compound  symmetry  system  method  remark  result
rhombohedral ZnPt4Hf2Mg  R-3m  +2.4% [0001] uniaxial strain, lateral dimensions fixed  r2SCAN+SOC  -  density of states within about 0.2 eV of the Fermi level 0.470 states/eV per atom; energy relative to the unstrained cell 7.092 meV/atom; uniaxial stress, positive in tension 5.279 GPa
tetragonal Pb4Ti5  I4/mmm  -  DFT-r2SCAN  -  density of states within about 0.2 eV of the Fermi level 0.764 states/eV per atom; spin polarisation near the Fermi level -6.57 %; largest spin moment on one atom 0.827 μB
tetragonal Cr3C2 (trichromium dicarbide)  P4/mbm  +1.5% (110) biaxial strain, out-of-plane dimension fixed  DFT-PBEsol  -  density of states within about 0.2 eV of the Fermi level 0.968 states/eV per atom; energy relative to the unstrained cell 8.852 meV/atom; mean in-plane stress, positive in tension 11.18 GPa
tetragonal BiSnGa  I4mm  (100) in-plane biaxial strain of -1%  SCAN  -  density of states within about 0.2 eV of the Fermi level 0.492 states/eV per atom; mean Fermi velocity 11.16 10⁵ m/s
TiNbGe2Si2  C2  -0.8% uniaxial strain along [010]  DFT-PBEsol  -  density of states within about 0.2 eV of the Fermi level 0.280 states/eV per atom; energy relative to the unstrained cell 0.972 meV/atom; uniaxial stress, positive in tension -2.346 GPa
orthorhombic VKHFCl2  Pmmm  -  optB88-vdW  -  density of states within about 0.2 eV of the Fermi level 0.464 states/eV per atom; spin polarisation near the Fermi level 100 %; largest spin moment on one atom 1.860 μB
tetragonal Co2NiTa  P4/mmm  -  AM05  -  density of states within about 0.2 eV of the Fermi level 0.796 states/eV per atom; mean Fermi velocity 2.153 10⁵ m/s; spin polarisation near the Fermi level -29.33 %; largest spin moment on one atom 0.309 μB
cubic La6C2BiSb  Fm-3m  -  WC  -  density of states within about 0.2 eV of the Fermi level 0.742 states/eV per atom; shear modulus (Hill average) 41.22 GPa; Young's modulus (Hill average) 103.1 GPa; elastic constant C11 138.2 GPa; elastic constant C12 34.13 GPa; elastic constant C44 35.25 GPa
cubic GaCo2Ge  Fm-3m  ε_[111] = +0.75%, uniaxial  DFT (LDA)  -  density of states within about 0.2 eV of the Fermi level 0.673 states/eV per atom; mean Fermi velocity 2.998 10⁵ m/s; spin polarisation near the Fermi level -1.96 %; largest spin moment on one atom 0.434 μB
tetragonal Sn2GePb  I-42d  -  DFT (LDA)  -  density of states within about 0.2 eV of the Fermi level 0.132 states/eV per atom
HfTaSnTe6  P3m1  +3% uniaxial strain along [1-100], other dimensions held  rev-vdW-DF2  -  density of states within about 0.2 eV of the Fermi level 0.576 states/eV per atom; energy relative to the unstrained cell 5.134 meV/atom; uniaxial stress, positive in tension 1.940 GPa
rhombohedral Al2Cu4Co  R-3m  -  DFT-HSE06  -  density of states within about 0.2 eV of the Fermi level 0.230 states/eV per atom; spin polarisation near the Fermi level -6.16 %; largest spin moment on one atom 1.788 μB
trigonal PtNbHfS6  P3m1  -4.5% (0001) biaxial strain, out-of-plane dimension fixed  vdW-DF-cx  -  density of states within about 0.2 eV of the Fermi level 0.263 states/eV per atom
monoclinic AuIrMo  P2_1/m  using the MoIrNi cell parameters  DFT-PBEsol  -  density of states within about 0.2 eV of the Fermi level 0.553 states/eV per atom; shear modulus (Hill average) 188.2 GPa; Young's modulus (Hill average) 505.9 GPa; Poisson's ratio (Hill average) 0.344; longitudinal speed of sound in a polycrystal 6.237 km/s; transverse speed of sound in a polycrystal 3.044 km/s
trigonal Nb3TiC2P2  P3m1  -  AM05  -  density of states within about 0.2 eV of the Fermi level 0.274 states/eV per atom
tetragonal GaNi3  I4/mmm  ε_[110] = -0.75%, uniaxial  DFT-r2SCAN  doubtful: the average over energy may be far from the value at the Fermi level itself, and can even change the other way  density of states within about 0.2 eV of the Fermi level 1.325 states/eV per atom
TaP  P-6m2  -  DFT-PBEsol  -  density of states within about 0.2 eV of the Fermi level 0.154 states/eV per atom; mean Fermi velocity 3.662 10⁵ m/s; shear modulus (Hill average) 133.4 GPa; Young's modulus (Hill average) 331.9 GPa; energy relative to the I41md structure 3.65 meV/atom; Poisson's ratio (Hill average) 0.244
trigonal In2CuAg2Ni  P3m1  (0001) in-plane biaxial strain of -3%  OFR2  -  density of states within about 0.2 eV of the Fermi level 0.298 states/eV per atom
hexagonal AlAuSc  P-62m  using the ScAuIn cell parameters  HSE12s  -  density of states within about 0.2 eV of the Fermi level 0.222 states/eV per atom
rhombohedral Cr3Mo3Ge2  R32  -  DFT-PBEsol  -  density of states within about 0.2 eV of the Fermi level 0.666 states/eV per atom
rhombohedral CoMn3W2  R-3m  -  WC  -  density of states within about 0.2 eV of the Fermi level 1.044 states/eV per atom
monoclinic Sn4CuPd2Ni  C2/m  -  DFT-PBEsol  -  density of states within about 0.2 eV of the Fermi level 0.464 states/eV per atom
rhombohedral AlGa2Ni4Lu  R-3m  -  HISS+SOC  -  density of states within about 0.2 eV of the Fermi level 0.338 states/eV per atom
trigonal Sn2SSeTe2  P3m1  -  rev-vdW-DF2  -  density of states within about 0.2 eV of the Fermi level 0.561 states/eV per atom